formula; symmetry; case; theory; remark; result
N3 Sr2 Ta1; C2/c; Se at the N position (Se_N) (site 1 of 4), site fraction 1/12; hybrid DFT (HSE06); -; "lattice parameter a 6.158 Å; unit cell dimension b 11.24 Å; lattice constant c 13.17 Å; mean dopant-site bond length (CN = 2) 2.579 Å; volume change per atom 6.794 %"
Au1 Cu2 Pd1 Sn2; Imma; -; DFT (r2SCAN); -; formation energy -0.13 eV per atom
Np1 Pt1(010); Cmcm; 5.1 Å thin film; DFT (PBEsol); -; "mean density of states in a window of roughly ±0.2 eV centred on EF 4.141 states/eV per atom; spin polarisation of the electronic states near the Fermi level 85.17 %; largest on-site spin moment 3.641 Bohr magnetons"
Cu4 Ir1 Ta1; F-43m; Zn at the Cu position (Zn_Cu), site fraction 1/16; DFT (PBEsol); -; ΔE_sub -0.20 eV
LaSe2; Pma2; Cl substituting for Se (site 1 of 4), 1 in 16; DFT (PBEsol); -; theoretical HOMO-LUMO energy gap ΔEHL 0.000 eV
Ag1 Ga2 I1 S3; P1; -; GW (G0W0 from r²SCAN); -; "theoretical largest eigenvalue gap in the neighborhood of the Fermi level 2.430 eV; theoretical HOMO-LUMO energy gap ΔEHL 2.430 eV"
InGaTe3; Cc; (010) surface, 6.4 Å film; hybrid DFT (HSE06); -; "mean distance to the closest neighbouring atom 2.631 Å; z_max − z_min of the slab's atomic positions 5.289 Å; minimum interatomic distance 2.582 Å"
Cd2 Hg3 S2 Se3; Cm; -; CAM-B3LYP; doubtful: it includes the strain energy of another functional's geometry; Cd5S2Se3–Hg5S2Se3 mixing energy (Cm endmembers as reference) 25.73 meV/atom
B1 Br1 Cl4 La4; C2/m; -; PET-MAD-S 1.6 (machine-learned potential); -; "polycrystalline shear modulus in the Voigt-Reuss-Hill approximation 12.55 GPa; E_Hill 31.90 GPa; Poisson's ratio (Hill) 0.271; speed of sound (longitudinal, polycrystalline) 3.072 km/s; transverse sound velocity vt of the polycrystalline aggregate 1.721 km/s; Debye temperature from elastic constants 181.8 K"
TiSi2-type RuAl2(100); -; 8.2 Å thin film; SCAN; -; work function 4.71 eV
Hf1 N3 Nb1 Ta1; P3m1; neutral Nb vacancy defect (Vac_Nb) (site 2 of 2), 48 atoms per supercell, pure elements as reference; BEEF-vdW; doubtful: it includes the strain energy of another functional's geometry; formation enthalpy 2.96 eV
ScPt3Al2; P63/mmc; neutral Pt-on-Sc antisite, 48-atom cell, from the pure elements; AM05; doubtful: it includes the strain energy of another functional's geometry; formation enthalpy 3.13 eV
Ge3 Si5 Ti3 Zr1; P2; -; DFT (LDA); -; mean density of states in a window of roughly ±0.4 eV centred on EF 0.386 states/eV per atom
Ca8 Y1; I4/mmm; neutral Ca vacancy defect (Vac_Ca) (next to 10 Ca and 2 Y), 27-atom host supercell; DFT (PBEsol); -; mean density of states in a window of roughly ±0.4 eV centred on EF 1.456 states/eV per atom
Mo3 Nb1 S4 Se4; P-6m2; neutral S-on-Se antisite (S_Se) (next to 3 Mo), 36 atoms per supercell, pure elements as reference; optB88-vdW; doubtful: it includes the strain energy of another functional's geometry; formation enthalpy -0.77 eV
Ag1 Al7 Ca2; P4mm; Li at the Ag position (Li_Ag), site fraction 1/4; DFT (r2SCAN); -; mean density of states in a window of roughly ±0.4 eV centred on EF 0.232 states/eV per atom
In1 Ir2 Mg1; Fm-3m; -; DFT (r2SCAN); -; formation energy -0.32 eV per atom
Ge1 Ni2 Zn2; P-3m1; -; PBEsol+DMFT; -; "long-time d-shell moment in the paramagnet (maximum over sites) 0.044 Bohr magnetons; max. instantaneous d moment 0.932 Bohr magnetons; m*/m_band 1.162"
Ba2 S1 Se3 Si1; P2_1; -; DFT (r2SCAN); -; theoretical Eg 3.12 eV
Ir2CoAl; P3m1; -; MACE-MPA-0 (machine-learned potential); -; bulk modulus 219 GPa
Au4 Pd1 Sc1; -; slab model of the (010) surface, ca. 9 Å thick, in the ordered crystal's own setting, outermost Au sites occupied by Ag; vdW-DF3-opt2; -; mean density of states in a window of roughly ±0.2 eV centred on EF 0.518 states/eV per atom
Au2 Cu1 Sc3 Zn3; P31m; neutral Au vacancy defect (Vac_Au), 27 atoms per supercell, pure elements as reference; DFT (r2SCAN); -; formation enthalpy 2.12 eV
Al5 As2 P1 Sb2; Cm; -; DFT (PBEsol); -; mean atomic volume 24.7 Å^3/atom
TiNb3Mo4; Pmmm; Hf substituting for Nb (site 1 of 2), 16.7% Hf; PBEsol+DMFT; -; "long-time d-shell moment in the paramagnet (maximum over sites) 0.148 Bohr magnetons; max. instantaneous d moment 1.771 Bohr magnetons"